DFT results

DFT (PBEsol) gives the (110) surface of Nb3Mo4 (C2/m) (4.4 Å film) a vacuum work function of 4.35 eV.
DFT (PBEsol) gives a sheet of Ga₂TeSe a mixing energy relative to isostructural GaTe and GaSe sheets of 13.36 meV atom⁻¹.
DFT (r2SCAN) predicts that the (100) surface of ZrO2 (P42/nmc) (10.9 Å film) has a valence band maximum below the vacuum level of 6.09 eV.
RPBE predicts that the (10-10) surface of wurtzite AlAs (P63mc) (13.8 Å film) (remark: doubtful: it includes the strain energy of another functional's geometry) has an E_surf of 0.52 J m-2.
PBE+D3(BJ) predicts that an As substitutional on Se (next to 3 Ti) in titanium platinum selenide TiPtSe₄ (P-3m1, no. 164) (6.25% As substitution) has a cell length a of 3.636 Å, a unit-cell edge length c of 10.72 Å, an average of the 3 shortest interatomic distances from the doping site of 2.569 Å and a volume change per atom of -0.907 %.
PBE+D3 gives the AlB₂N₂P (100) surface (Imm2, no. 44) (slab thickness = 4.0 Å) (remark: doubtful: it includes the strain energy of another functional's geometry) an E_surf of 1.35 J m-2.
DFT (LDA) predicts that a sheet of RuOCl₂ (Immm, no. 71) (1L) (remark: doubtful) has a cleavage energy Ecl of 0.22 J m-2.
DFT (PBEsol) gives Re36SeN11 (R32) a DOS within ~0.4 eV of EF of 0.432 states/eV per atom.
DFT (PBE) predicts that ε-titanium hydride has a DOS within ~0.2 eV of EF of 0.417 states/eV per atom.
DFT (PBEsol) gives the PdSeS (010) surface (P2₁/c, no. 14) (slab thickness = 11.4 Å) an E_surf of 0.65 J m-2.
DFT (LDA) predicts that InGaSe2 (R3m) has an arithmetic mean of the Voigt and Reuss shear moduli of 18.40 GPa, a Young's modulus (Voigt–Reuss–Hill average) of 46.75 GPa, a single-crystal elastic constant C11 of 82.49 GPa, a single-crystal elastic constant C12 of 25.65 GPa, a single-crystal elastic constant C13 of 17.48 GPa and a single-crystal elastic constant C33 of 40.57 GPa.
HSE06@PBE predicts that Ga₂AlAs₂Sb (Cm, no. 8) has a calculated band gap of 1.02 eV.
TPSS gives the yttrium cobalt boride YCo₄B (P6/mmm, no. 191) (remark: doubtful: it includes the strain energy of another functional's geometry) a ΔEf of -0.28 eV per atom.
DFT (PBEsol) gives zirconium disilicide (Fddd, no. 70) a DOS within ~0.2 eV of EF of 0.341 states/eV per atom.
PBE+D3 predicts that a neutral Si-on-Ge antisite (6-fold site) in GeSi₂N₄ (R3m, no. 160) (28-atom host supercell, chemical potentials taken from the elemental phases) (remark: doubtful: it includes the strain energy of another functional's geometry) has a formation energy E_f of -3.09 eV.
DFT (PBEsol) predicts that the (010) facet of yttrium scandium indium nitride YScInN₃ (Imm2, no. 44) (slab thickness = 7.0 Å) has an average distance from each atom to its closest neighbor of 2.275 Å, a vertical distance between the film's topmost and bottommost nuclei of 4.679 Å and a minimum distance between any two atoms of 2.215 Å.